[transition-state theory on RPBE with PBEsol's prefactor] a single Fe adatom at an A step (with a square microfacet) of Hf(0001) (remark: the same calculation in r2SCAN+rVV10 missed its lab check on barriers; the program warned about an electronic state; functionals disagree on its spin; the slab's magnetism may be an artefact; the prefactor is assumed, and may be tenfold off): rate per path of descending the step by exchange (25 °C) = 210000 s⁻¹, rate per path of descending the step by exchange (100 °C) = 6.9e+06 s⁻¹, rate per path of descending the step by exchange (250 °C) = 3.7e+08 s⁻¹, rate per path of descending the step by exchange (400 °C) = 3.4e+09 s⁻¹
[DFT-PBEsol] PtSi (Pnma), off-center Cl on Pt's site (remark: the crystal distorts easily, so it may depend on the cell; another form may be the real one): relaxation volume (192-site supercell) = 8.7 Å³, distance from the defect atom to the nearest Si atom = 2.14 Å, displacement of the Cl defect atom from the center of its site = 1.00 Å, Bader charge of the Cl defect atom = -0.72 e
[DFT-r2SCAN] low quartz (SiO₂), interstitial B atom, total magnetic moment 0 μB for q = +1 and 1 μB for q = 0, metastable configuration at q = 0 (remark: one charge is never the lowest (negative U); such energies were too low in their lab check): vertical photoionization energy (electron release from charge 0) = 2.62 eV, vertical emission energy if radiative (hole capture at charge 0) = 3.99 eV
[r2SCAN+rVV10 on rescaled PBEsol geometries] Ti (P63/mmc), open step along [1-100] on the (0001) surface, unreconstructed, one layer high, from the vicinal (11-27) surface with terraces 5.1 Å wide, mean of two alternating steps (remark: such dipoles came out smaller than the few measured ones): step dipole moment per period (positive if it lowers the work function) = 0.747 D
[rev-vdW-DF2] bare MgO(100), ordered monolayer of the phosphonic acid C10H6F17O3P (R-PO(OH)2 → RPO3H* + H*, R = 1H,1H,2H,2H-perfluorodecyl, H* on a surface anion), 3.25 molecules per nm², 2 per cell (remark: not checked against measurements): reaction energy per molecule (from the uncoated surface and the gas, negative if favourable) = -2.87 eV, reaction energy per area (from the uncoated surface and the gas, negative if favourable) = -9.3 eV/nm²
[r2SCAN+rVV10] Pca2_1 ZrO₂ (001) slab in vacuum (6 cation layers), polar axis: c, cell: 1x2 (53 Å²), adsorbates per cell: 2 each of OH⁻ (positive face) and H⁺ (negative face), dopants per cell: 2 Lu on Zr sites (middle layers), O vacancies per cell: 1 (remark: not checked against measurements; the doped film is only metastable; includes a rearrangement of a face; sensitive to the arrangement of H; its sign can depend on which middle layer the dopants took): change on doping in the vacuum-level step (polarization's positive face minus polarization's negative face) = -1.37 eV
[rev-vdW-DF2 with HSE06 band edges] BN (F4̄3m, No. 216), Ba dopant on a B site, Δμ_i = 0 for all elements, relative to the elemental phases (remark: not converged with the cell's size; not checked against measurements): formation energy with Fermi level in mid gap = 18.60 eV, most stable charge with Fermi level in mid gap = -1 e
[DFT-HSE06] monoclinic HfO2 (P21/c), C on O's site next to La on Hf's site, on the O site with 3 Hf neighbours at a mean 2.08 Å, net spin 1 μB at charge +2 and 2 μB at charge +1, in a metastable form at charge +1 (remark: it has rearranged away from the named sites; one charge is never the lowest (negative U); the host also self-traps holes; such barriers missed their lab check, and real ones can be far lower): Marcus capture barrier (hole capture at charge +1) = 2.06 eV
[r2SCAN+rVV10] 4H-SiC(0001̄) with one H on each top C atom, after adsorbing 6.1 O per nm², A = 0.98 nm² per surface cell (remark: a rebuilt layer, which a real surface needn't reach; on the hexagonally stacked one of this polytype's two terraces; this coverage is unstable against its neighbours, or a lower structure was missed): mean Bader charge before the modification (surface Si bonded to 1 O of the added atoms) = 2.91 e, mean Bader charge after the modification (surface Si bonded to 1 O of the added atoms) = 2.99 e, mean length of the intact back bonds to C before the modification (surface Si bonded to 1 O of the added atoms) = 1.879 Å, mean length of the intact back bonds to C after the modification (surface Si bonded to 1 O of the added atoms) = 1.863 Å
[HSE06 on r2SCAN geometries] an extra Ti atom in organosilicate glass (SiCOH) with CH2 as a quarter of its bridges, charge 0, mean over cells' lowest sites (remark: not checked against measurements; the glass is a bond-switching model): solution energy (against a free Ti atom) = -2.33 eV
[rev-vdW-DF2] Cl-precovered Ir(111) (7.8 Cl per nm²) with adsorbed NH₃, lateral cell area: 1.03 nm² (remark: this method missed its lab check on clean surfaces; the layer rearranges into a higher form than its reference, and a lower one may exist; the search may have missed a lower arrangement of the layer): adsorption energy (negative if bound) = -1.58 eV, change in adsorption energy from the clean surface (positive if weaker) = -0.28 eV
[r2SCAN+rVV10] β-phase Si₃N₄ (0001) surface with areal densities of 6.0 NH₂/nm² and 6.0 NH/nm², band of the antisymmetric Si-N stretch of N bonded to two C and Si (mixed with the symmetric N-C stretch of CH3 bonded to N; one mode per cell) at the reacting site after the step N-H* + SiMe2(NMe2)2 → N-SiMe(NMe2)2* + CH4, A_cell = 1.5 nm² (remark: the product may have lower forms): mean length of the stretching bonds = 1.736 Å, Cartesian force constant between the bond's two atoms (along the bond) = 18.7 eV/Å², share of the named motion in the band = 44 %
[r2SCAN with a full core hole] InGaZnO₄ in a low-density amorphous state at 5.24 g/cm³, O atom (of a hydroxyl; neighbours Ga at 1.94 Å (which has 4 O), Zn at 2.11 Å (4 O), In at 2.24 Å (6 O); H at 0.974 Å; 0.97 Å from the defect) at interstitial H (charge +1; as a hydroxyl; nearest metals Ga at 2.3 Å, Zn at 2.6 Å, In at 2.6 Å, Zn at 3.1 Å and Zn at 3.4 Å), 1 eV broadening applied, energy calibrant: measured ZnO peak (remark: such values missed their lab check; a learned potential made the glass): onset of the O K-edge absorption (where the cross-section reaches 0.25 Mb) = 534.43 eV, centroid of the O K-edge absorption (over 528 to 548 eV) = 539.52 eV, peak energy of the O K-edge absorption (1st of 2 peaks) = 536.4 eV, peak energy of the O K-edge absorption (2nd of 2 peaks) = 542.6 eV
[DFT-r2SCAN] added Ir atom in a-CaMgSi₂O₆, for q = +1, averaged over cells with only the lowest-energy site of each counted (remark: this method missed its lab check; a learned potential made the glass): distance from Ir to its nearest atom = 2.08 Å
[ωB97M-V//ωB97X-D3(BJ)] gaseous Mn(SiH3)(CO)5, name: pentacarbonyl(silyl)manganese (remark: not checked against measurements; the double hybrid and the other functionals disagree): vertical ionization energy = 8.83 eV, adiabatic ionization energy = 8.35 eV
[HISS] an O vacancy near the interface of amorphous Al2O3 on bixbyite In2O3(001), 0.1 Å into the amorphous Al2O3 from interface 1 (remark: one site in one model; a metastable level in HSE06; includes a wider rearrangement of the stack; the same calculation in HSE06 missed its lab check): transition level above valence band of bixbyite In2O3 (+1/0) = 2.71 eV